We ran ωB97M-V/SMD//B3LYP-D4 with 12 explicit outer waters and a learned potential's vibrations on the aqueous reaction [MoO3F(H2O)2]⁻ (OC-6, S = 0) → [MoO3F(H2O)]⁻ (TBPY-5, S = 0) (water in the balanced reaction taken as liquid) (remark: not checked against measurements; unsure by about 10 kJ/mol) and found that its standard Gibbs energy change at 25 °C is 18.0 kJ/mol.
When the aqueous conversion of [Cu(C4H4O5)(H2O)5] (octahedral, doublet, ligand bound by 1 carboxyl O, protonated at alcohol O) to [Cu(C4H4O5)(H2O)3] (octahedral, doublet, ligand bound by 1 alcohol OH and 2 carboxyl O, protonated at coordinated alcohol O) (balanced by liquid water; ligand, in any protonation state: L-malate) is calculated with PBE0-D3(BJ)/SMD//B3LYP-D4 with no outer waters (remark: not checked against measurements), the standard Gibbs energy change at 25 °C is -16.0 kJ/mol.
When the aqueous conversion of [InF(OH)(H2O)4]⁺ (octahedral, singlet) to [InF(OH)(H2O)5]⁺ (pentagonal bipyramidal, singlet) (water in the balanced reaction taken as liquid) is calculated with ωB97M-V/SMD//B3LYP-D4 with 12 explicit outer waters and a learned potential's vibrations (remark: not checked against measurements; unsure by about 10 kJ/mol), the standard Gibbs energy change at 25 °C is 12.0 kJ/mol.
When the aqueous conversion of [Bi(NH2OH)(H2O)7]³⁺ (dodecahedral, singlet, ligand bound by 1 O on N, protonated at amine N) to [Bi(NH2OH)(H2O)6]³⁺ (pentagonal bipyramidal, singlet, ligand bound by 1 O on N, protonated at amine N) (balanced by liquid water; ligand, in any protonation state: hydroxylamine) is calculated with LC-ωPBE-D3(BJ)/SMD//B3LYP-D4 with no outer waters (remark: not checked against measurements), the standard Gibbs energy change at 25 °C is 3.9 kJ/mol.
We ran r2SCAN-D4/SMD//B3LYP-D4 with no outer waters on the aqueous conversion of [TaO(C6H4NO2)(OH)2(H2O)] (distorted octahedral, singlet, ligand bound by 1 carboxyl O and 1 ring N) to [Ta(C6H4NO2)(OH)4] (octahedral, singlet, ligand bound by 1 carboxyl O and 1 ring N) (balanced by liquid water; ligand, in any protonation state: picolinate) (remark: not checked against measurements) and found that its standard Gibbs energy change at 25 °C is -10.6 kJ/mol.
We ran r2SCAN-D4/SMD//B3LYP-D4 with no outer waters on the aqueous conversion of [Co(C2H4NO2)2(H2O)2] (octahedral, quartet, ligand bound by 2 amine N and 2 carboxyl O) to [Co(C2H4NO2)2(H2O)] (trigonal bipyramidal, quartet, ligand bound by 2 amine N and 2 carboxyl O) (balanced by liquid water; ligand, in any protonation state: glycinate) (remark: not checked against measurements) and found that its standard Gibbs energy change at 25 °C is 5.8 kJ/mol.
We ran r2SCAN-D4/SMD//B3LYP-D4 with no outer waters on the aqueous conversion of [Cr(H2O)6]²⁺ (octahedral, quintet) to [Cr(H2O)5]²⁺ (square pyramidal, quintet) (water in the balanced reaction taken as liquid) (remark: not checked against measurements) and found that its standard Gibbs energy change at 25 °C is 0.4 kJ/mol.
When the aqueous conversion of [ZrF5(H2O)]⁻ (octahedral, singlet) to [ZrF5(H2O)2]⁻ (pentagonal bipyramidal, singlet) (water in the balanced reaction taken as liquid) is calculated with ωB97M-V/SMD//B3LYP-D4 with 12 explicit outer waters and a learned potential's vibrations (remark: not checked against measurements; unsure by about 10 kJ/mol), the standard Gibbs energy change at 25 °C is 3.0 kJ/mol.